Calculated properties

Formula & Case & Theory & Remark & log10 of the net rate per site in s⁻¹ at 150 °C, ignoring competing reactions & log10 of the net rate per site in s⁻¹ at 250 °C, ignoring competing reactions & log10 of the net rate per site in s⁻¹ at 350 °C, ignoring competing reactions \\
\hline
amorphous HfO₂ with 6.7×10¹⁴ OH/cm² & reaction O-H* + HfCp(NMe2)3 → O-Hf(C5H5)(NMe2)2* + HNMe2 (HfCp(NMe2)3 = (cyclopentadienyl)tris(dimethylamido)hafnium) at a full inhibitor layer of octylphosphonic acid (bound by OctPO3H2 + OH* → PC8H17O3* + H* + H2O; 5.0 per nm²), 1.19 nm² cell, gas at 10 Pa & transition-state theory on HSE06-D3(BJ)//r²SCAN+rVV10 & not checked against measurements; a structure isn't fully relaxed; from a constrained structure, not a true saddle; one patch of a glass that a learned potential made; the final products' energy is unknown; the reference layer relaxed to a lower form; with estimated vibrations & -216.0 & -176.1 & -148.9 \\